Computed values

orthorhombic MgInVS4 (space group Imma); r2SCAN shifted to the HSE06 gap; optical absorption coefficient for vertical transitions at a wavelength of 589 nm 6.7 per μm; ideal solar cell efficiency for a 0.5 μm thick absorber with direct absorption only 21.5 %
monoclinic Na3Fe2SnO6 (space group C2); r2SCAN+U shifted to the HSE06 gap; optical absorption coefficient for vertical transitions at a wavelength of 589 nm 5.1 per μm
monoclinic Na2PbHfTe4 (space group P2/m); r2SCAN shifted to the HSE06 gap + spin-orbit coupling; optical absorption coefficient for vertical transitions at a wavelength of 589 nm 25 per μm
MgFe2O2(BO3) (space group Pbam); r2SCAN+U shifted to the HSE06 gap; optical absorption coefficient for vertical transitions at a wavelength of 589 nm 6.0 per μm
BaGaAs (space group Cm); r2SCAN+rVV10 shifted to the HSE06 gap; optical absorption coefficient for vertical transitions at a wavelength of 589 nm 37 per μm
monoclinic CrTiVS4 (space group Cm); r2SCAN shifted to the HSE06 gap; optical absorption coefficient for vertical transitions at a wavelength of 589 nm 38 per μm
monoclinic ScP2O7 (space group P2_1); r2SCAN shifted to the HSE06 gap; optical absorption coefficient for vertical transitions at a wavelength of 589 nm 17 per μm
orthorhombic SrSnSeS (space group Pmm2); r2SCAN+rVV10 shifted to the HSE06 gap; optical absorption coefficient for vertical transitions at a wavelength of 589 nm 33 per μm
orthorhombic Sr2GaAsTe5 (space group Cmc2_1); r2SCAN+rVV10 shifted to the HSE06 gap; optical absorption coefficient for vertical transitions at a wavelength of 589 nm 31 per μm
orthorhombic CaNi2O3(O2) (space group Pmmn); r2SCAN+U shifted to the HSE06 gap; optical absorption coefficient for vertical transitions at a wavelength of 589 nm 15 per μm
trigonal PbGd2Br2 (space group P-3m1); r2SCAN+rVV10 shifted to the HSE06 gap; optical absorption coefficient for vertical transitions at a wavelength of 589 nm 22 per μm
orthorhombic Rb3CuSi4 (space group Pmmn); r2SCAN shifted to the HSE06 gap; optical absorption coefficient for vertical transitions at a wavelength of 589 nm 19 per μm